Calculated properties

Sc at the bcc Mo Σ9 (114)[1-10] symmetric tilt GB, Mo substitutional site, 2.1 Å off the boundary plane, 1 solute/0.84 nm² | r²SCAN (remark: this method missed its lab check) | segregation energy from a substitutional site in bulk Mo (negative if bound): -0.14 eV